Simulation summary

When Li substituting for Ni (site 1 of 2) in Ni3Au in I4/mmm (6.67% Li) is calculated with r²SCAN, the density of states within about 0.4 eV of the Fermi level is 1.074 states/eV per atom, the spin polarisation near the Fermi level is -70.12 % and the largest spin moment on one atom is 0.654 μB. When Bi-site Pb (3-fold site) in rhombohedral Bi4As3 in R-3m (1 out of 16) is calculated with r2SCAN+SOC, the density of states within about 0.4 eV of the Fermi level is 0.483 states/eV per atom. When a neutral Ir vacancy defect (8-fold site) in tetragonal Y5Ir4In in P4/mmm (cell size N_atoms = 40) is calculated with GGA-PBEsol, the density of states within about 0.4 eV of the Fermi level is 0.531 states/eV per atom. When tetragonal WPdNi6 in P4/mmm is calculated with optB88-vdW, the density of states within about 0.4 eV of the Fermi level is 1.053 states/eV per atom. We ran GGA-PBEsol on a neutral Cu vacancy defect in rhombohedral Rh4CuAl3 in R-3m (cell size N_atoms = 32) and found that its density of states within about 0.4 eV of the Fermi level is 0.403 states/eV per atom. When tetragonal CrMnAl in I4mm is calculated with HSE, the density of states within about 0.4 eV of the Fermi level is 0.436 states/eV per atom. We ran BEEF-vdW on a neutral W vacancy defect (next to 4 Ti and 4 W) in cubic TiTaW2 in F-43m (cell size N_atoms = 32) and found that its density of states within about 0.4 eV of the Fermi level is 1.131 states/eV per atom. When monoclinic Li10ZnAgCu2 in C2 is calculated with HSE, the density of states within about 0.4 eV of the Fermi level is 0.317 states/eV per atom and the energy of mixing from Li5AgCu and Li5ZnCu in the Imm2 structure is -4.554 meV/atom. We ran vdW-DF3-opt1 on neutral antisite Li on the Sb sublattice in cubic Li2PdSb in F-43m (cell size N_atoms = 32) and found that its density of states within about 0.4 eV of the Fermi level is 0.315 states/eV per atom. When monoclinic Hf3Ta2S2Se8 in Cm is calculated with SG4, the density of states within about 0.4 eV of the Fermi level is 0.315 states/eV per atom. When Ba-site La in hexagonal BaRh3Ge2 in P6/mmm (1 out of 6) is calculated with r²SCAN, the density of states within about 0.4 eV of the Fermi level is 0.333 states/eV per atom. When Pd5Cu3 in Cmmm is calculated with r²SCAN, the density of states within about 0.4 eV of the Fermi level is 0.842 states/eV per atom. We ran MS-PBEl on Lu substituting for Pd (site 1 of 2) in TiAl3-type Pd3In in I4/mmm (4.17% Lu) and found that its density of states within about 0.4 eV of the Fermi level is 0.450 states/eV per atom. When rhombohedral Ta5Ti3C8 in R3m is calculated with HSE, the density of states within about 0.4 eV of the Fermi level is 0.236 states/eV per atom. We ran GFN1-xTB (tight binding) on Nb-site Cu in 1T-NbS2 (1 out of 9) (remark: doubtful) and found that its density of states within about 0.4 eV of the Fermi level is 0.784 states/eV per atom. When Pd substituting for Rh in L12 TaRh3 in Pm-3m (1 in 24) is calculated with GGA-PBEsol, the density of states within about 0.4 eV of the Fermi level is 0.615 states/eV per atom. When Pt-site Cu (site 2 of 2) in tetragonal Fe4Pt3Ni in P4/mmm (x_Cu = 16.7%) is calculated with r²SCAN, the density of states within about 0.4 eV of the Fermi level is 0.646 states/eV per atom, the spin polarisation near the Fermi level is -56.11 %, the net spin moment of the cell is 27.89 μB and the largest spin moment on one atom is 3.204 μB. We ran r²SCAN on Cu-site vanadium in theta-Al2Cu (x_V = 12.5%) and found that its density of states within about 0.4 eV of the Fermi level is 0.388 states/eV per atom. We ran HSE12 on orthorhombic Rh3Sn in Fmmm and found that its density of states within about 0.4 eV of the Fermi level is 0.633 states/eV per atom, its shear modulus (Hill average) is 83.77 GPa, its Young's modulus (Hill average) is 224.8 GPa, its Poisson's ratio (Hill average) is 0.342, its longitudinal speed of sound in a polycrystal is 5.399 km/s and its transverse speed of sound in a polycrystal is 2.647 km/s. When rhombohedral Hf3Ti3VN7 in R3m is calculated with GGA-PBEsol, the density of states within about 0.4 eV of the Fermi level is 0.430 states/eV per atom. We ran vdW-DF-cx on SrLaRh5As2 in P4/mmm and found that its density of states within about 0.4 eV of the Fermi level is 0.513 states/eV per atom. We ran GGA-PBEsol on Mg-site Li in monoclinic Ca2MgRuO6 in C2/m (1 out of 4) and found that its density of states within about 0.4 eV of the Fermi level is 0.406 states/eV per atom, its spin polarisation near the Fermi level is 48.15 %, its net spin moment of the cell is 6.842 μB and its largest spin moment on one atom is 0.909 μB. We ran r2SCAN+rVV10 on orthorhombic Ta4InPbC2 in Amm2 and found that its density of states within about 0.4 eV of the Fermi level is 0.426 states/eV per atom. We ran AM05 on cubic BaCa3Pd in Pm-3m and found that its density of states within about 0.4 eV of the Fermi level is 0.900 states/eV per atom.